ordered Zr0.5Ti0.5Si (Pmn2_1), (100) slab, 9.2-Å-thick slab by DFT (PBEsol) -> density of states within about 0.2 eV of the Fermi level 0.538 states/eV per atom
MgO (Fm-3m), F substituting for O, 1 in 16 by DFT (PBEsol) -> calculated widest gap near the Fermi level 4.059 eV, calculated gap between filled and empty levels 0.000 eV [lab value: undoped MgO (magnesia, Fm-3m): band gap = 7.8 eV]